With r2SCAN+rVV10, we obtain for a vacuum-separated ZrO2 (001) slab containing 6 cation planes and constructed from the non-centrosymmetric orthorhombic structure (space group Pca2_1) (polar axis c, with 2 × (OH⁻ added on the positive face and H⁺ added on the negative face) per 27 Å² cell, faces named by its polarization as cut) (remark: not checked against measurements; the film left that phase as it relaxed, and what it became depends on the search) an excess normal force per unit width per face along the 5.06 Å cell edge (positive in tension) of -1.64 N/m, an excess stress per surface transverse to the 5.06 Å cell edge (positive values tensile) of 1.90 N/m and a magnitude of the excess shear force per unit length per face along the 5.06 Å cell edge of 0.45 N/m.